Computed values

Task: estimate the r²SCAN+rVV10 result for C4H14F4N2Si in P21/c.
Answer: DOS effective mass md* of the conduction band 1.4 m0, NC (300 K) 4.2e+19 cm⁻³, gap to the next-higher conduction band 0.82 eV, hole effective mass 3.3 m0, effective hole mass for density of states calculations 3.5 m0 and hole effective density of states (Nv) at 300 K 1.7e+20 cm⁻³

Q: What does r2SCAN give for phase III Na2SO4?
A: The DOS effective mass md* of the conduction band is 0.53 m0, the NC (300 K) is 9.6e+18 cm⁻³, the gap to the next-higher conduction band is 2.50 eV, the hole effective mass is 3.8 m0, the effective hole mass for density of states calculations is 3.6 m0 and the hole effective density of states (Nv) at 300 K is 1.7e+20 cm⁻³.

Task: estimate the r²SCAN+rVV10 result for Tl2PbTcCl8 in P-1.
Answer: DOS effective mass md* of the conduction band 13 m0, NC (300 K) 1.2e+21 cm⁻³, separation between the lowest conduction band and the next one of the same spin 0.12 eV, hole effective mass 5.4 m0, effective hole mass for density of states calculations 7.7 m0 and hole effective density of states (Nv) at 300 K 5.3e+20 cm⁻³

Task: estimate the r2SCAN result for Na2LiCrH6 in Fm-3m.
Answer: DOS effective mass md* of the conduction band 3.8 m0, NC (300 K) 1.8e+20 cm⁻³, separation between the lowest conduction band and the next one of the same spin 0.00 eV, effective hole mass for density of states calculations 43 m0, hole effective density of states (Nv) at 300 K 7.1e+21 cm⁻³ and separation of the two highest valence bands in the VBM spin channel 0.00 eV

Task: estimate the r2SCAN result for Cs3YF6 in I4/mmm.
Answer: DOS effective mass md* of the conduction band 0.52 m0, NC (300 K) 9.5e+18 cm⁻³, gap to the next-higher conduction band 1.25 eV, hole effective mass 2.5 m0, effective hole mass for density of states calculations 18 m0 and hole effective density of states (Nv) at 300 K 1.9e+21 cm⁻³

Q: What does r2SCAN give for Hf3Ni4Sb2As2 in I-42m?
A: The DOS effective mass md* of the conduction band is 0.46 m0, the NC (300 K) is 7.9e+18 cm⁻³, the gap to the next-higher conduction band is 0.14 eV, the hole effective mass is 0.87 m0, the effective hole mass for density of states calculations is 2.5 m0 and the hole effective density of states (Nv) at 300 K is 1e+20 cm⁻³.

Task: estimate the r2SCAN result for Ca3Th2ZrN6 in C2/m.
Answer: DOS effective mass md* of the conduction band 0.56 m0, NC (300 K) 1.1e+19 cm⁻³, gap to the next-higher conduction band 0.88 eV, hole effective mass 2.3 m0, effective hole mass for density of states calculations 5.4 m0 and hole effective density of states (Nv) at 300 K 3.1e+20 cm⁻³

Q: What does r²SCAN+rVV10 give for Tl3TaSeS3 in R3m?
A: The DOS effective mass md* of the conduction band is 4.1 m0, the NC (300 K) is 2.1e+20 cm⁻³, the gap to the next-higher conduction band is 0.02 eV, the hole effective mass is 0.84 m0, the effective hole mass for density of states calculations is 2.1 m0 and the hole effective density of states (Nv) at 300 K is 7.7e+19 cm⁻³.

Q: What does r2SCAN give for PbB2O3F2 in P31m?
A: The DOS effective mass md* of the conduction band is 2.2 m0, the NC (300 K) is 8.1e+19 cm⁻³, the gap to the next-higher conduction band is 1.19 eV, the hole effective mass is 2.5 m0, the effective hole mass for density of states calculations is 5.6 m0 and the hole effective density of states (Nv) at 300 K is 3.3e+20 cm⁻³.

Task: estimate the r²SCAN+U result for PbMoP2O8 in C2/c.
Answer: DOS effective mass md* of the conduction band 8.6 m0, NC (300 K) 6.3e+20 cm⁻³, separation between the lowest conduction band and the next one of the same spin 0.00 eV, hole effective mass 7.6 m0, effective hole mass for density of states calculations 9.9 m0 and hole effective density of states (Nv) at 300 K 7.8e+20 cm⁻³

Q: What does r2SCAN give for Sr2ZnCoO2S2 in P3m1?
A: The DOS effective mass md* of the conduction band is 6.7 m0, the NC (300 K) is 4.4e+20 cm⁻³, the separation between the lowest conduction band and the next one of the same spin is 0.22 eV, the hole effective mass is 6.1 m0, the effective hole mass for density of states calculations is 6.3 m0 and the hole effective density of states (Nv) at 300 K is 4e+20 cm⁻³.

Q: What does r2SCAN give for KB21H18 in C2?
A: The DOS effective mass md* of the conduction band is 8.8 m0, the NC (300 K) is 6.5e+20 cm⁻³, the gap to the next-higher conduction band is 0.01 eV, the hole effective mass is 20 m0, the effective hole mass for density of states calculations is 16 m0 and the hole effective density of states (Nv) at 300 K is 1.6e+21 cm⁻³.

Q: What does r²SCAN+rVV10 give for ThH2I2 in R-3m?
A: The DOS effective mass md* of the conduction band is 5.2 m0, the NC (300 K) is 3e+20 cm⁻³, the gap to the next-higher conduction band is 0.00 eV, the hole effective mass is 1.1 m0, the effective hole mass for density of states calculations is 2.1 m0 and the hole effective density of states (Nv) at 300 K is 7.4e+19 cm⁻³.

Task: estimate the r2SCAN result for melilite-type Ba2CuGe2O7.
Answer: DOS effective mass md* of the conduction band 21 m0, NC (300 K) 2.5e+21 cm⁻³, separation between the lowest conduction band and the next one of the same spin 1.64 eV, hole effective mass 11 m0, effective hole mass for density of states calculations 18 m0 and hole effective density of states (Nv) at 300 K 1.8e+21 cm⁻³

Q: What does r2SCAN give for PbBi2MgO6 in R3?
A: The DOS effective mass md* of the conduction band is 4.4 m0, the NC (300 K) is 2.3e+20 cm⁻³, the gap to the next-higher conduction band is 2.08 eV, the hole effective mass is 3.6 m0, the effective hole mass for density of states calculations is 7.9 m0 and the hole effective density of states (Nv) at 300 K is 5.6e+20 cm⁻³.

Q: What does r2SCAN give for CuTi2O2(PO4)2 in P21/c?
A: The DOS effective mass md* of the conduction band is 4.7 m0, the NC (300 K) is 2.6e+20 cm⁻³, the separation between the lowest conduction band and the next one of the same spin is 0.00 eV, the opposite-spin CB edge relative to the overall CB minimum is 1.42 eV, the hole effective mass is 10 m0 and the effective hole mass for density of states calculations is 5.2 m0.